First-principles data

Crystal  Space group  Functional  Magnetic moment [μB per atom]
WRe4C3  P-6m2  DFT (PBEsol)  0.00
Ti₃TaO₂  Cmcm  DFT (r2SCAN)  0.00
Bi₂(TeO₃)₂IBr  P2₁/c  hybrid DFT (HSE06)  0.00
Ge₂Ru₃O₁₀  Cmmm  DFT (r2SCAN)  0.00
TiGe₇Si₈S₃₂  P4̄  r2SCANh  0.00
ordered Mg₀.₂Zn₀.₈O  P4₂/m  r2SCAN+rVV10  0.00
BiRhHf₁₅Ti₇O₄₈  Cmm2  r2SCANh  0.00
Li5TlO4  Pmmn  DFT (r2SCAN)  0.00
Rb₂MgCl₄  I4/mmm  r2SCAN+rVV10  0.00
AuGe₇V₁₆O₄₈  P1  r2SCAN+U  0.00
BeAlCrO₄  P4₁22  DFT (r2SCAN)  0.00
NiCu₃₁Ge₄  Pm  DFT (r2SCAN)  0.00
LaNbO₄  I4₁/amd  DFT (r2SCAN)  0.00
NbMoTe3I  Pmmn  r2SCAN+rVV10  0.00
CsCl-type RuAl  -  DFT (PBEsol)  0.00
Sc₈B₈N₃Cl  P3̄m1  DFT (r2SCAN)  0.00
LiCuO₂  C2/m  DFT (r2SCAN)  0.00
MgCdZn₃O₅  P2₁/c  hybrid DFT (HSE06)  0.00
CaTa₂F₁₂  R3̄  r2SCAN+rVV10  0.00
La₄Ti₃O₁₂  R3̄  hybrid DFT (HSE06)  0.00
PbCe2ThGe4O16  C222  DFT (r2SCAN)  0.00
chalcopyrite LiInTe₂  I4̄2d  DFT (r2SCAN)  0.00
Pd₃Au₃Zn₂Al₄  P4/mmm  DFT (r2SCAN)  0.00
HgBiAs  P3m1  r2SCAN+rVV10  0.00